Simulation summary

Q: What does r2SCAN meta-GGA give for N₄Ti₅ [P-3m1]?
A: The B0 is 252 GPa.

Task: estimate the r2SCAN meta-GGA result for BaNb4O6 [P4/mmm].
Answer: magnetic moment 0.00 μB/atom

Q: What does HSE06 hybrid DFT give for Bi₃FIKO₃S [P2₁/m]?
A: The theoretical E_gap is 1.53 eV.

Q: What does r2SCAN meta-GGA give for Zr10ON10 [P3m1]?
A: The B0 is 183 GPa.

Q: What does r2SCAN meta-GGA give for CaAs2O6 [P-31m]?
A: The magnetic moment is 0.00 μB/atom.

Q: What does r2SCAN+rVV10 give for Li2ThI6 [P-31c]?
A: The magnetic moment is 0.00 μB/atom.

Task: estimate the r2SCAN+rVV10 result for As₂Ga₄S₃ (100) [Cmc2₁].
Answer: surface energy 0.67 J/m²

Q: What does r2SCAN+U give for Sr3Cu3Mn2O4S3 [P2]?
A: The magnetic moment is 0.00 μB/atom.

Q: What does r2SCAN meta-GGA give for Ag20Bi3RhF32 [I-42m]?
A: The volumetric mass density is 7.12 g/cm3, the energy relative to competing phases is 43 meV/atom and the cohesive energy Ec is 3.23 eV/atom.

Task: estimate the r2SCAN+rVV10 result for B₂InMoNb [Immm].
Answer: volume per atom 13.8 A^3/atom

Task: estimate the HSE06+D3 result for (NH4)2W3(S2)6S [P31m].
Answer: theoretical E_gap 2.66 eV

Q: What does r2SCAN meta-GGA give for Ba₁₅EuO₄₀Sc₁₆ (20-1) [Pm]?
A: The surface energy is 0.85 J/m².

Task: estimate the HSE06 hybrid DFT result for O₇RaSrTa₂ [Immm].
Answer: theoretical Eg^dir 4.18 eV, theoretical SOC-corrected band gap 3.73 eV, volumetric mass density 8.04 g/cm3 and energy relative to competing phases -19 meV/atom

Q: What does r2SCAN meta-GGA give for SbTeY [P4/nmm]?
A: The formation energy is -1.29 eV/atom.

Task: estimate the r2SCAN+rVV10 result for PdSr₈ [Fm-3m].
Answer: formation energy -0.16 eV/atom

Task: estimate the r2SCAN meta-GGA result for Ni6ZnGa5 [P-6m2].
Answer: volume per atom 13.9 A^3/atom

Task: estimate the r2SCAN meta-GGA result for AuB₇Ti₄ [P-3m1].
Answer: formation energy -1.01 eV/atom

Task: estimate the r2SCAN meta-GGA result for CHf₂Sb₂ [P-3m1].
Answer: formation energy -0.67 eV/atom

Q: What does r2SCAN meta-GGA give for Ag₂Hg₂Mg₂NaS₁₀Tl₃ [C222]?
A: The volumetric mass density is 5.28 g/cm3 and the cohesive energy Ec is 2.93 eV/atom.

Task: estimate the r2SCAN meta-GGA result for a neutral vacancy on the Re sublattice in PtRe [R-3m].
Answer: net magnetic moment of the vacancy supercell relative to the pristine supercell 0.00 Bohr magnetons

Q: What does r2SCAN meta-GGA give for Be₂GaN₄P (101) [I-4] (remark: may be polar)?
A: The surface energy is 2.73 J/m².

Task: estimate the r2SCAN+rVV10 result for the (11-20) surface of BaIn2SiSe2S4 [P31] (against: water).
Answer: ionization energy (IE) calculated with a semilocal XC functional 6.02 eV and EA (semi-local DFT) 3.51 eV

Q: What does HSE06 hybrid DFT give for CsLaTe₃Zn [Cmcm]?
A: The theoretical Eg^dir is 2.32 eV.
Measurements on it find a band gap of 2.12 eV (orthorhombic, approximate).

Q: What does HSE06 with spin-orbit coupling give for Cu₆Ga₆Se₇Te₅ [P1]?
A: The theoretical E_gap is 1.19 eV.